r2SCAN on r2SCAN+rVV10 geometries run on bare NiAl(110), N atom (in H7NSi3; bonded to 3 Si, and to Al of the surface) of reacted trisilylamine (split into H7NSi3 (on Al and Ni) and 2 × H (on Ni)), coverage 1.08 per nm² (remark: other products may be lower) finished: Bader charge on N in the ground state = -2.38 e, atoms-in-molecules (AIM) charge on N with the core vacancy present and its charge counted = -1.82 e, core-hole-induced increase in the adsorbate's Bader electron count (overestimates CT) = 0.82
transition-state theory on rev-vdW-DF2//r2SCAN+rVV10 run on amorphous Al2O3 with 7.2 OH/nm², reaction OH* + aniline → NHPh* + H2O, A = 1.11 nm², P = 10 Pa (remark: this method missed its lab check on sticking probabilities; one patch of a glass that a learned potential made; the slab has a lower form) finished: lg(r_net / s⁻¹) per site, competing pathways excluded, T = 150 °C = -4.5, lg(r_net / s⁻¹) per site, competing pathways excluded, T = 250 °C = -3.3, lg(r_net / s⁻¹) per site, competing pathways excluded, T = 350 °C = -3.0, lg(r_net / s⁻¹) per site, competing pathways excluded, T = 450 °C = -2.7
r2SCAN+rVV10 run on 180° domain wall on (100) in polar orthorhombic (Pca21) ZrO2, with the tetragonal pattern reversed and the polar layers in register, strained across the polar axis by -1.5% along a and 0% along b (remark: not checked against measurements) finished: domain-wall energy = 203.2 mJ/m², domain-wall propagation barrier for one step of the whole wall, O crossing the cation plane = 28.0 mJ/m², field that removes the barrier for the whole wall to move at 0 K (with oxygen crossing the cation plane) = 3.0 MV/cm, polarization difference across the wall, with oxygen crossing the cation plane = 131.9 μC cm⁻², lattice expansion perpendicular to the wall plane = -6 pm
harmonic transition-state theory on RPBE//rev-vdW-DF2 run on reaction Al(acac)Cl2* → Al(acac)Cl* + Cl* on Al-terminated θ-CuAl2(001), acac: acetylacetonate finished: log₁₀ of the surface reaction probability per collision from the gas phase at 300 °C = -5.4
DFT-HSE06 run on IrGe (Pnma), r2SCAN cell and atomic positions, with c > a > b finished: Sharvin conductance per unit area through the (001) plane = 0.628 ×10¹⁵ S/m², Sharvin conductance per unit area through the (100) plane = 0.464 ×10¹⁵ S/m², Sharvin conductance per unit area through the (010) plane = 0.797 ×10¹⁵ S/m², Sharvin conductance per unit area through the (110) plane = 0.737 ×10¹⁵ S/m², Sharvin conductance per unit area through the (101) plane = 0.509 ×10¹⁵ S/m², Sharvin conductance per unit area through the (011) plane = 0.792 ×10¹⁵ S/m²
LDA on r2SCAN+rVV10 geometries run on wurtzite Al0.67Sc0.33N(0001) capacitor with short-circuited Al(111) electrodes, 8 cation planes thick, ordered alloy with zigzag chains of the rarer cation, fcc Al strained to fit the film, abrupt single-domain model, with 1/3 N added for each outermost cation at its top interface, polarized toward the top interface (remark: not checked against measurements; an electrode reconstructed) finished: Ez in the film (+z along the out-of-plane polarization) = -0.1 MV/cm
LAK on r2SCAN geometries run on amorphous In-Ga-Zn-O (In:Ga:Zn = 1:1:4), Ga atom (neighbours O at 1.86, 1.86 and 1.87 Å; H at 1.53 Å; nearest metal Zn at 2.88 Å; 1.53 Å from the defect) at interstitial H (charge -1; as H on metal; nearest metals Ga at 1.5 Å, Ga at 2.3 Å, Zn at 2.5 Å, Zn at 3.0 Å and Ga at 3.1 Å) (remark: such values missed their lab check; a learned potential made the glass; usually not the lowest form at this charge) finished: ⁷¹Ga QCC (C_Q) = -24.0 MHz, η (EFG) = 0.21
r2SCAN + SOC run on half-Heusler MgNiBi (F-43m) (remark: not checked against measurements) finished: spin-summed Fermi surface area = 24.1 Å⁻², ⟨vF⟩ = 6.67 ×10⁵ m/s, g(EF), electronic density of states per atom at the Fermi level = 0.457 states/(eV atom)
optB88-vdW//rev-vdW-DF2 run on the reaction Al(CH3)Br* → Al(CH3)* + Br* on Al-terminated γ-TiAl(110) (remark: the same calculation in rev-vdW-DF2 missed its lab check) finished: energy barrier for the surface reaction from the adsorbed initial state = 0.07 eV
PBEsol ΔSCF on r2SCAN+rVV10 geometries run on H-terminated Si(111) (one H per top-layer Si atom), Mo atom (in Cl2HMoO2; bonded to 2 O, H and 2 Cl, and to Si of the surface) of reacted MoO2Cl2 (split into Cl2MoO (on H and Si) and O (on Si)), adsorbate coverage of 0.87 per nm² (remark: not checked against measurements; other products may be lower; less sure, as electrons probably drifted into a level that the hole pulls down; less sure for a transition metal in a compound) finished: Mo 3d5/2 binding energy minus that of Mo coordinated by 2 O and 2 Cl in gas-phase MoO2Cl2 = -4.69 eV
r2SCAN molecular dynamics run on (101) face of low-cristobalite SiO2 carrying 4.9 F atoms per nm², recoil ejection of O from the surface, kick 50° from the outward normal at a random open azimuth to the O atom, which has 2 O-Si bonds to the surface and lies 1.42 Å below the highest atom, 1.63 nm² cell at 0 K (remark: not checked against measurements) finished: estimated outward kinetic energy of the ejected O atom after a recoil of 14.05 eV = 0.18 eV, estimated outward kinetic energy of the ejected O atom after a recoil of 21.16 eV = 3.99 eV
HSE06 on r2SCAN geometries run on amorphous InGaZnO4 of low density (5.24 g/cm³), O atom (bonded to 1 In, 1 Ga and 1 Zn; 2.56 Å from the defect) at an O vacancy holding one H (charge -1; as H on metal; the missing O was bonded to 1 In, 2 Ga and 1 Zn; nearest metals Zn at 1.6 Å, In at 2.0 Å, Ga at 2.3 Å, In at 3.2 Å and Ga at 3.4 Å) (remark: such values missed their lab check; a learned potential made the glass; it may ionize in a larger cell; metals trap two of the electrons, and in HSE06 such forms are almost never as stable as charge +1; the sign means little, as η is near 1) finished: nuclear quadrupole coupling constant C_Q of ¹⁷O = -5.28 MHz